Simulation summary

optB88-vdW//rev-vdW-DF2 run on BH3 adsorbate on Mo(110) precovered with acetylacetonate (acac) at an areal density of 2.3 nm⁻², 1.75 nm² cell, acac: acetylacetonate (remark: the same calculation in rev-vdW-DF2 missed its lab check on clean surfaces; the layer has a lower arrangement that the search missed; the clean surface's cell may differ in width) finished: ΔE_ads relative to the clean surface (positive = weaker adsorption) = 0.08 eV
RPBE//rev-vdW-DF2 run on SiH4* on Mo3Si(110) (Si-terminated) with 6.7 I per nm² pre-adsorbed, surface cell area 1.35 nm² (remark: the same calculation in rev-vdW-DF2 missed its lab check on clean surfaces; an adsorbed state may be short-lived; it binds differently on the clean surface) finished: ΔE_ads relative to the clean surface (positive = weaker adsorption) = 0.93 eV